With SevenNet-0+D3(BJ) (machine-learned potential), we obtain for the Ge_{Ga} defect (site 2 of 2) in γ-gallium selenide (1 out of 14) an energy of substitution of 0.5 eV.

Calculations on HfZr2AlC4 (Pmmm) with rSCAN yield a D(E) averaged from about 0.4 eV below to about 0.4 eV above EF of 0.358 states/eV per atom.

With DFT-PBEsol, we obtain for triclinic La8O4Se7S (No. 1) a volume of 24 Å3/atom.

With DFT (LDA), we obtain for A15 Nb3Pb (remark: doubtful) a D(E) averaged from about 0.4 eV below to about 0.4 eV above EF of 1.089 states/eV per atom.

With DFT-r2SCAN, we obtain for the neutral V_{Mg} defect in monoclinic ordered Mg0.25Cd0.75Se0.5Te0.5 (No. 6) (32-atom supercell, referenced to the pure elements) (remark: doubtful: it includes the strain energy of another functional's geometry) a formation energy E_f of 3.9 eV.

Calculations on Sb substituting for Ti in Zn2TiO4 (P4322) (1 in 4) with DFT-PBEsol (remark: doubtful: the moment doesn't fit the electron count, so bands are partly filled on this k-mesh) yield a total spin moment ms of the cell of 0.777 μ_B and a maximum local spin moment of 0.277 μ_B.

With HSE06@PBE, we obtain for the (100) surface plane of orthorhombic Ga3PAs2 (No. 31) (thickness t = 7.9 Å) an ionisation energy of 5.5 eV.

Calculations on the Sn_{W} defect in orthorhombic VWN2 (No. 25) (12.5% Sn doping) with DFT-r2SCAN (remark: doubtful: the average over energy may be far from the value at the Fermi level itself, and can even change the other way) yield a D(E) averaged from about 0.4 eV below to about 0.4 eV above EF of 0.397 states/eV per atom.